First-principles data

In2Te5 (space group I4/m), (100) surface, 12.0 Å film
functional: DFT-PBEsol
mean NN distance: 2.799 Å
film thickness (nucleus to nucleus): 10.99 Å
minimum interatomic distance: 2.745 Å

ordered Sc0.25Ga0.25Al0.5N (space group No. 8), neutral antisite Ga on the Sc sublattice (GaSc), 32-atom supercell, elemental reference states
functional: DFT-PBE
remark: doubtful: it includes the strain energy of another functional's geometry
formation energy: 1.93 eV

NbNO (110) (space group No. 109), film thickness 5.6 Å
functional: LAK
IP: 6.64 eV

Pb (001) (space group No. 225), film thickness 14.8 Å
functional: DFT-PBEsol
work function: 3.87 eV
expt.: Pb (Fm-3m): work function = 4 eV (photoelectric)

Ga2NP (space group No. 160)
functional: PBE+D3(BJ)
electronic density of states near the Fermi level (within about 0.2 eV): 0.077 states/eV per atom

ordered Ta0.5Nb0.5Al5 (space group No. 149)
functional: DFT-r2SCAN
remark: doubtful
electronic density of states near the Fermi level (within about 0.4 eV): 0.455 states/eV per atom

Y3NiPd2Al3 (space group No. 174)
functional: MACE-MPA-0 (machine-learned potential)
bulk elastic modulus: 82 GPa

ordered Ba0.5Sr0.5ZnOS (space group No. 38)
functional: DFT-PBEsol
volume: 18.0 Å3/atom

Ni3Sn (space group P63/mmc), neutral Ni vacancy, 24-atom cell, Ni-rich
functional: DFT-PBE
formation energy: 0.81 eV

ordered Sc0.5Al0.5BN2 (space group No. 156)
functional: DFT-PBEsol
volume: 9.0 Å3/atom

ordered Ga0.4Al0.6As0.6Sb0.4 (space group No. 160)
functional: PET-OMat-S (machine-learned potential)
formation energy from the elements: -0.26 eV/atom

Hf2TaS5Se (space group No. 156), neutral antisite Ta on the Hf sublattice (TaHf) (site 2 of 2), 36-atom supercell, elemental reference states
functional: PBE+D3(BJ)
formation energy: 1.82 eV

ordered Li2CdSn0.5Ge0.5S4 (space group No. 6)
functional: DFT-PBE
reciprocal of the direction-averaged inverse hole effective mass: 0.786 m₀

Al3Co (space group No. 221)
functional: EAM (force field)
volume: 14.4 Å3/atom

PdNiGe (space group P4/nmm), neutral Pd vacancy, 24-atom cell
functional: DFT-PBE
electronic density of states near the Fermi level (within about 0.4 eV): 0.246 states/eV per atom

Cd2SSe (space group P3m1), (11-20) surface, 4.3 Å film
functional: PET-OMat-S (machine-learned potential)
surface energy σ: 0.22 J/m2